r2SCAN ΔSCF on r2SCAN+rVV10 geometries gives a surface Zn atom (bonded to 3 S, and to O of the adsorbate; 0.3 Å below the adsorbate-free surface's top heavy atom) beside intact adsorbed EtOH on bare zinc-blende ZnS(110) (coverage 0.82 per nm²) (remark: its lab check passed, but had no case like this) a Zn 2p3/2 binding energy shift relative to the substrate peak of -0.21 eV, an initial-state component of the Zn 2p3/2 binding energy shift with respect to the substrate line of -0.58 eV and a final-state term of ΔE_B(Zn 2p3/2) relative to the substrate peak of 0.37 eV.
PBE0-D3(BJ) on r2SCAN+rVV10 geometries gives the reaction Zr-O + CH3OH → Zr-OCH3 + H-O of one molecule with one Zr-O bond in vitreous ZrO2 (one typical site: 2.38 Å bond, attacked Zr with 6 O neighbors, leaving O with 4 Zr neighbors, angles to the bond 86°, 92° and 92°) (remark: a learned potential made the glass; the molecule splits at another bond first) a computed band gap E_g of the simulation cell (Γ point, product) of 5.73 eV.